DFT results

1. the second transition state in the aqueous cleavage of the Si-H bond of Si(OSiH3)2(SiH3)-H (a cluster model of silicon's native oxide) by F⁻ with NH4⁺, 3 further explicit waters, etchant at 1 mol/L, its parts already together, associative path; at this point: Si-N forms, Si-H breaks and H transfer: ωB97M-V/SMD//B3LYP-D4 Wiberg bond order between the central Si and the leaving H 0.19, central Si atomic charge (IAO) 1.48 e, leaving H atom charge (IAO) -0.31 e
2. wurtzite AlN, substitutional Cr on the Al site, net spin 4 μB at charge -1 and 5 μB at charge -2: DD-r2SCAN charge-state transition level (-/2-) referenced to the VBM 5.68 eV, charge-state transition level (-/2-) under the CBM 0.97 eV
3. Na substituting for Zn at the 180° domain wall on (21-30) in wurtzite ZnO, an IDB* with a kink every 2½ cells, whose step moves those kinks, charge -1, one defect per 89 Å² of wall: PBEsol on r2SCAN+rVV10 geometries (remark: not checked against measurements; uncorrected for its images' field, which can attract the wall) energy barrier for the domain wall to step through the defect in the easier direction 0.403 eV, E_a for the wall step through the defect, harder direction 0.407 eV, overall DW propagation barrier across the defect site (easier direction) 0.611 eV, overall energy barrier for the domain wall to pass the defect, harder direction 0.658 eV
4. surface reaction MoBr4* + Si* ⟶ MoBr3* + SiBr* over Si-terminated Mo3Si(110) with 17.7 nm⁻² of preadsorbed Si, 1.35 nm² cell: harmonic transition-state theory on RPBE//rev-vdW-DF2 (remark: the surface itself rearranges; the barrier may be too high, as the path starts above the reactants' lowest state; the search may have missed a lower arrangement of the layer; a lower path, on which other bonds change too, may exist; the barrier may be too low, as DFT didn't follow the whole path; DFT didn't follow the whole path) base-10 logarithm of the per-site forward rate constant in s⁻¹ at 200 °C and unit coverages -1.5, base-10 logarithm of the per-site forward rate constant in s⁻¹ at 300 °C and unit coverages 1.0, base-10 logarithm of the per-site forward rate constant in s⁻¹ at 400 °C and unit coverages 2.8
5. breaking of the Si-O bond in a cluster model of SiO2, Si(OSiH3)2(OCH3)-OSiH3, on reaction with H3PO4 in the aqueous phase, 3 further explicit waters, etchant at 1 mol/L, associative path: ωB97M-V/C-PCM//B3LYP-D4 (remark: this method missed its lab check) relative free energy of the product complex (PC) at 25 °C, with the sum of the isolated reactants set to zero 25.5 kJ/mol
6. P_Si + H near the Si4O5N2/Si(001) interface, 1.0 Å into the Si from interface 1: HSE06 (remark: one site in one model; this method missed its lab check) ε(+2/0) − E_VBM, Si 0.10 eV
7. proton bound to O at the head-to-tail 90° domain wall on (101) in tetragonal PbTiO3, charge +1, defect at (0, 0.5, 0.5) of the non-polar parent's cell, one defect per 89 Å² of wall: PBEsol on r2SCAN+rVV10 geometries (remark: not checked against measurements; the periodic cell distorts the wall's potential step; uncorrected for its images' field, which can attract the wall) trapping energy of the defect at the domain wall, positive if attractive 0.076 eV, magnitude of ΔE between the domains on either side of the wall 0.016 eV
8. amorphous In-Ga-Zn-O (In:Ga:Zn = 4:1:1), H atom (neighbours In at 1.87 Å (which has 5 O), In at 2.04 Å (4 O); nearest O at 2.60 and 2.70 Å; H at 2.28 Å) at an O vacancy holding two H (charge 0; as two H on metals; the missing O was bonded to 4 In; nearest metals In at 2.1 Å, In at 2.2 Å, In at 2.3 Å, In at 2.4 Å and Ga at 3.2 Å): LAK on r2SCAN geometries (remark: such values missed their lab check, which had only other elements; a learned potential made the glass) quadrupolar coupling C_Q(²H) 0.059 MHz, EFG asymmetry parameter η 0.07
9. hexagonal GaN, substitutional Pb on the Ga site, charge -1, no free-carrier scattering, averaged over directions: PBEsol (partly with r2SCAN force constants) + T-matrix and Boltzmann transport (remark: the same calculation in r2SCAN missed its lab check on dopants that give free carriers; the defect's scattering is probably a little low) lattice thermal conductivity (LTC) with 1 × 10^17 defects/cm^3 at T = 300 K 222 W m-1 K-1, k_L (300 K, defect conc. 1e18 cm⁻³) 208 W m-1 K-1, κ_ph (T = 300 K, n_def = 1 × 10¹⁹ cm⁻³) 161 W m-1 K-1, lattice contribution to the thermal conductivity at 300 K with 1 × 10²⁰ defects per cm³ 72.0 W m-1 K-1
10. Si(100)-2×1 saturated with one NH2 and one H per dimer (NH2 groups aligned on one side of the row), band of the antisymmetric N-H stretch of NH2 bonded to Si (2 modes per cell) at the reacting site after the step N-H* + HfCl4 → N-HfCl3* + HCl, 1.2 nm² cell: r2SCAN+rVV10 (remark: not checked against measurements; the product may have lower forms) infrared intensity per cell for polarization perpendicular to the surface 3.2 km/mol
11. non-crystalline HfO2 carrying 6.7 fluorine atoms per nm² of surface, N atom (bonded to 2 C and Si, and to Hf of the surface; one of 2 alike) of intact adsorbed SiMe2(NMe2)2, coverage 0.84 per nm²: r2SCAN on r2SCAN+rVV10 geometries (remark: one small patch, and a learned potential made the glass; the surface is metastable, as it has a lower form) atoms-in-molecules (AIM) charge on N in the ground state -1.49 e, final-state partial charge on N from Bader analysis, including the charge of the core hole -1.30 e, ΔN_Bader of the adsorbate (core-hole state minus ground state, overestimates charge transfer) 0.14, range of initial-state N 1s core-level shifts among like atoms (max − min) 0.08 eV
12. rock salt GaN with Zn on 37.5% of the cation sites and W on 12.5% of the cation sites, stress-free, one quasi-random Ga24Zn18W6N48 cell: r2SCAN+rVV10 effective coordination number around N 4.4, mean bond length around N 2.051 Å